DFT results

Formula, Case, Method, Remark, Result
bond scission of adsorbed NH₂N that gives NH₂* and N* on iridium (100), -, RPBE//rev-vdW-DF2, -, activation energy from the adsorbed reactant 0.66 eV
the reaction CF3CO* → CCF3* + O* on Rh(100), -, r2SCAN+rVV10//rev-vdW-DF2, the same calculation in rev-vdW-DF2 missed its lab check, activation energy from the adsorbed reactant 1.11 eV
CH₃OH* dissociation into CH₃* and OH* on O-precovered Mo(110) (8.0 O/nm²), 1.12 nm² cell, rev-vdW-DF2, this method missed its lab check on clean surfaces' barriers, "activation energy from the adsorbed reactant 1.17 eV; reverse activation energy relative to the separately adsorbed products 2.44 eV; ΔE_a,app (covered − clean), with gas-phase reference states 0.07 eV"
Ni adatom formation via Ni(CH₃N(CH₃)CH₂C(CH₃)O)* → Ni* + CH₃N(CH₃)CH₂C(CH₃)O* on the Al-terminated (100) face of NiAl, -, r2SCAN+rVV10//rev-vdW-DF2, the same calculation in rev-vdW-DF2 missed its lab check; an earlier saddle may be higher, activation energy from the adsorbed reactant 0.56 eV